Calculated properties

When a neutral vacant arsenic site (Vac_As) (site 2 of 2) in Al7As2P5 in #160 (56-atom cell) is calculated with r2SCAN (remark: doubtful: the moment doesn't fit the electron count, so bands are partly filled on this k-mesh), the net spin magnetic moment per cell is 0.778 μ_B and the largest local magnetic moment (spin contribution) is 0.081 μ_B. We ran PBEsol on CrTiCN in P4mm and found that its ΔE_f is -0.8 eV atom⁻¹. When sulfur replacing selenium (S_Se) (site 1 of 2) in BPSe4 in #16 (1 in 32) is calculated with HSE06+D3, the unit-cell edge length a is 5.631 Å, the unit cell dimension b is 5.653 Å, the lattice parameter c is 9.662 Å, the ⟨d⟩ from the doped site to its 2 NNs is 1.978 Å and the change in average atomic volume is -0.442 %. When the (010) surface of SrCa2In2Ge in Cmcm (11.7 Å film) is calculated with HISS, the theoretical VBM–CBM gap is 0.0 eV. When ThIrBi in F-43m is calculated with r2SCAN+SOC, the theoretical VBM–CBM gap is 0.0 eV. We ran LDA on Ir substituting for Pt in A15 Mo3Pt in Pm-3n (12.5% Ir) (remark: doubtful) and found that its density of states within about 0.4 eV of the Fermi energy is 1.035 states/eV per atom. We ran HSE06 on the (100) surface of Ni7GaAs2 in I4/mmm (7.2 Å film) (remark: doubtful: the cells may differ in a second way, such as a distortion that only some of them made, so their differences needn't come from the stated change) and found that its vacuum work function is 4.7 eV. We ran HSEsol+SOC on Y2Sc2BiTe3 in Cmmm and found that its density of states within about 0.4 eV of the Fermi energy is 0.487 states/eV per atom and its energy of mixing ΔE_mix (reference states: Sc4BiTe3 and Y4BiTe3, both in space group Cmmm) is 26.20 meV/atom. When a film, in (010) orientation, of Ag2GeSr2 (about 12 Å thick (on the ordered crystal's own axes)) is calculated with mBEEF, the vacuum work function is 3.1 eV. When CrRh4 in #87 is calculated with PBEsol, the unit-cell edge length a is 5.920 Å, the lattice parameter c is 3.757 Å, the density is 11.70 g cm⁻³, the mean nearest-neighbor separation is 2.626 Å and the shortest interatomic distance is 2.623 Å. We ran HSE06 on Al substituting for Zn in CaZn2Ga3 in P6/mmm (1 in 12) and found that its ΔE_sub is 0.2 eV. When selenium replacing sulfur (Se_S) in BS3Te4Y8 in #166 (1 in 6) is calculated with optPBE-vdW, the density of states within about 0.4 eV of the Fermi energy is 0.349 states/eV per atom. When a neutral tin-on-gold antisite (Sn_Au) in AuCuNi3Sn2 in #1 (35-atom cell, from the pure elements) is calculated with r2SCAN+SOC (remark: doubtful: it includes the strain energy of another functional's geometry), the formation enthalpy is -0.3 eV. When ordered Mg1.5Zn1.5PdAu2 in #44 is calculated with SevenNet-0 (machine-learned potential) (remark: doubtful: it relaxed to a cell whose proportions differ from the given one's by over 8%), the bulk modulus B_0 is 101 GPa. We ran PBEsol on a neutral vacant aluminum site (Va_Al) (next to 6 Al and 6 Hf) in Al2C2Hf3V in #156 (32-atom cell, from the pure elements) and found that its formation enthalpy is 3.0 eV. We ran r2SCAN on the (10-10) surface of Mg2YPd4Al in R-3m (3.9 Å film) (remark: doubtful) and found that its density of states within about 0.2 eV of the Fermi energy is 0.426 states/eV per atom.